DFT results

monoclinic InSb$_{3}$O$_{6}$ (space group P2$_{1}$/c), gap: own, wavelength: 193, period: 100, width: 30, height: 150 / Meep, on r2SCAN+rVV10 (remark: a lower bound) / wire-grid extinction ratio at 193 nm 64.4 dB
tetragonal ZnNiHoSi$_{2}$ (space group I$\bar{4}$m2) / r²SCAN / resistivity at 300 K of a square wire 8 nm wide in r2SCAN 36.8 μΩ cm
TbCuS2 (space group P21/c) / HSE (remark: 4f levels left out) / computed band gap 2.18 eV
Y2ScN3 (space group P-3m1), temperature: 300 / Boltzmann equation in PET-MAD, on a structure that the potential relaxed and DFT didn't / mean lattice thermal conductivity at 300 K by the Boltzmann equation in a learned potential 10.44 W/(m K) / lattice thermal conductivity in its best direction at 300 K by the Boltzmann equation in a learned potential 10.83 W/(m K) / lattice thermal conductivity in its worst direction at 300 K by the Boltzmann equation in a learned potential 10.25 W/(m K) / ratio of the best direction's lattice thermal conductivity to the worst's at 300 K by the Boltzmann equation in a learned potential 1.06 / mean lattice thermal conductivity with one isotope of each element at 300 K by the Boltzmann equation in a learned potential 10.45 W/(m K) / mean width of the phonons, as a share of their frequency, at 300 K by the Boltzmann equation in a learned potential 2.31 %
MgCd2ZnO4 (space group Imma) / AMSET without the carriers' screening of phonons (r2SCAN's bands fitted to HSE06's, with spin-orbit coupling) / mobility of electrons at 600 K by AMSET 50 cm²/(V s) / peak power factor with electrons at 600 K by AMSET 2.2 μW/(cm K²) / Seebeck coefficient with 10¹⁹ electrons per cm³ at 600 K by AMSET -177 μV/K / peak figure of merit with electrons at 600 K for an assumed lattice 0.11 / mobility of electrons at 600 K by AMSET along the second-best axis 48 cm²/(V s) / rate at which polar phonons scatter electrons in the pure crystal at 600 K 148.4 per ps
orthorhombic VReS4 (space group Pmma, no. 51), temperature: 300 / Boltzmann equation in r2SCAN+rVV10 / mean lattice thermal conductivity in r2SCAN with dispersion forces at 300 K 46.3 W/(m K) / lattice thermal conductivity in its worst direction at 300 K by the Boltzmann equation in r2SCAN 3.07 W/(m K) / ratio of the best direction's lattice thermal conductivity to the worst's at 300 K by the Boltzmann equation in r2SCAN 26.33 / mean width of the phonons, as a share of their frequency, at 300 K by the Boltzmann equation in r2SCAN 0.25 % / share of the lattice thermal conductivity that is tunnelling between modes at 300 K by the Boltzmann equation in r2SCAN 0.20 %
tetragonal SnGa$_{2}$MgAs$_{4}$ (space group I$\bar{4}$2m) / r2SCAN+rVV10 / lattice thermal conductivity in its best direction at 300 K by the Boltzmann equation in r2SCAN 16.33 W/(m K)
orthorhombic Be$_{2}$ZnS$_{3}$ (space group Fdd2) / HSE / computed band gap 4.08 eV